Simulation summary

crystal & symmetry & theory & formation energy [eV per atom] \\
\hline
Zn$_2$GeSiAs$_4$ & #82 & DFT (PBEsol) & -0.15 \\
Cs$_2$TeCl$_4$Br$_2$ & #139 & mBEEF & -1.49 \\
Ta$_5$Zn & #189 & hybrid DFT (HSE06) & 0.23 \\
VAu & #123 & DFT (r2SCAN) & 0.06 \\